When CF4 adsorbate on the clean (110) surface of tungsten (0.88 intact molecules per nm²) is calculated with r2SCAN+rVV10, the closest nonbonded contact between adsorbate F and surface W is 3.40 Å and the largest change in C-F bond length on adsorption is -0.003 Å.